isolated Cu adatom on Ir(110) by DFT (PBEsol) -> energy change on exchange with a surface atom 0.713 eV
Ru(0001), with a quarter layer of O in hcp hollows (2×2), surface O atom (bonded to Ru, and to Al of the adsorbate; 0.8 Å above the adsorbate-free surface's top heavy atom) beside reacted AlH3(NMe3) (split into C3H11AlN (on O and Ru) and H (on Ru)), coverage 0.99 per nm² by r²SCAN ΔSCF on r²SCAN+rVV10 geometries (remark: its lab check passed, but had no case like this; other products may be lower) -> core-level O 1s binding energy (from the Fermi level, calibrated to one measured line) 528.55 eV
monoclinic hafnium(IV) oxide, Hf-site Nb, q = -1, S = 1, approximate C1 symmetry by hybrid DFT (HSE06) -> net spin on all the Hf atoms 0.09 electrons, net spin on all the Nb atoms 1.49 electrons, net spin on all the O atoms 0.42 electrons
CH3C(C)O adsorbate on Mo(321) by rev-vdW-DF2 -> net Bader charge on the adsorbate -1.47 e, work function change on adsorption (one adsorbate per 1.11 nm²) -0.15 eV, highest harmonic wavenumber of the adsorbate 3028 cm-1
quartz (silicon(IV) oxide) (P3_221), O-site N complexed with Cu in an interstitial position, charge +1, spin 1/2, about C1 symmetry, nucleus: O with 2 Si at 1.67 to 1.68 Å and 1 Cu at 1.93 Å, 1.93 Å from the atom with the most spin by hybrid DFT (HSE06) -> net p spin on the atom (in its PAW sphere) 0.013 electrons
gas-phase ion-pair formation e⁻ + SiMe(SH) → SiMe⁺ + SH⁻ + e⁻ by B2GP-PLYP-D3(BJ)//ωB97X-D3(BJ) (remark: not checked against measurements) -> thermochemical threshold energy at 0 K 8.52 eV
elementary step CNH* → NH* + C* on CoSi2(110) with mixed Co/Si termination by r²SCAN+rVV10//rev-vdW-DF2 (remark: the same calculation in rev-vdW-DF2 missed its lab check) -> activation barrier from the adsorbed reactant 1.06 eV
gaseous CClI3, name: chlorotriiodomethane by ωB97M-V//ωB97X-D3(BJ) -> I 5p share of the extra electron's orbital in the relaxed anion 55 %, C 2p share of the extra electron's orbital in the relaxed anion 20 %, C 2s share of the extra electron's orbital in the relaxed anion 16 %, Cl 3p share of the extra electron's orbital in the relaxed anion 5 %, root-mean-square radius of the extra electron's orbital in the relaxed anion 2.4 Å